Computed values

Calculations on C9H5N [P-1] (at a pressure of 1.5 GPa) with SCC-DFTB+LJ (tight binding) yield a computed bandgap energy of 3.62 eV.
Calculations on NbNO2F6 [C2/m] (at 1 GPa) with rev-vdW-DF2 yield a computed direct band gap of 3.588 eV.
Calculations on Mn3Ge [P63/mmc] (at 4 GPa) with PBEsol+DMFT yield a largest persistent d-electron local moment in the paramagnet of 1.451 μB, an instantaneous d-shell moment (maximum over sites) of 2.375 μB and a QP mass enhancement of 3.360.
Calculations on Yb3Ag2HgGe3 [Cm] with MS-PBEl yield a near-Fermi-level density of states (DOS, window half-width ≈ 0.4 eV) of 0.487 states/eV per atom.